Simulation summary

At the a fit to the RPA's screening (on r2SCAN's bands) level, BiBO₃ (space group P2₁/c) shows an inverse screening radius of 1.33 Å⁻¹. According to a fit to the RPA's screening (on r2SCAN's bands), MgRb₂Cl₄ (space group I4/mmm) has an inverse screening radius of 1.27 Å⁻¹. At the a fit to the RPA's screening (on r2SCAN's bands) level, demicheleite-(Cl) (BiSCl) shows an inverse screening radius of 1.23 Å⁻¹. According to a fit to the RPA's screening (on r2SCAN's bands), Bi₂YO₄Cl (space group P4/mmm) has an inverse screening radius of 1.35 Å⁻¹. According to a fit to the RPA's screening (on r2SCAN's bands), AlLiGeSe₄ (space group I222) has an inverse screening radius of 1.16 Å⁻¹. At the a fit to the RPA's screening (on r2SCAN's bands) level, LiGeBr3 (space group R-3) shows an inverse screening radius of 1.16 Å⁻¹. At the a fit to the RPA's screening (on r2SCAN's bands) level, AgLi₃Cl₄ (space group P-43m) shows an inverse screening radius of 1.25 Å⁻¹. According to a fit to the RPA's screening (on r2SCAN's bands), CaCs₂Te₂ (space group P-3m1) has an inverse screening radius of 1.10 Å⁻¹. According to a fit to the RPA's screening (on r2SCAN's bands), PbBr2 (space group P-3m1) has an inverse screening radius of 1.13 Å⁻¹. At the a fit to the RPA's screening (on r2SCAN's bands) level, Cd₂MgI₆ (space group P-31m) shows an inverse screening radius of 1.18 Å⁻¹. According to a fit to the RPA's screening (on r2SCAN's bands), KI (space group Cmcm) has an inverse screening radius of 1.16 Å⁻¹. According to a fit to the RPA's screening (on r2SCAN's bands), CsSiBr₃ (space group P2₁/m) has an inverse screening radius of 1.17 Å⁻¹. According to a fit to the RPA's screening (on r2SCAN's bands), rock-salt LiCl (space group Fm-3m) has an inverse screening radius of 1.30 Å⁻¹.